Calculated properties

## cadmium dichloride in R-3m, 2D sheet, 2-layer
PBE+D3 results
ionisation energy: 7.94 eV

## aluminum orthotantalate (001) surface in C2/m, film thickness 18.5 Å
PBE results
ionisation energy: 6.82 eV

## loellingite iron diarsenide (100) surface, film thickness 7.9 Å
PBE0 results
ionisation energy: 5.05 eV

## GaS in R-3m, sheet, 1 layer
LDA results
ionisation energy: 6.44 eV
observed: GaS (P63/mmc): ionisation energy 6.5 eV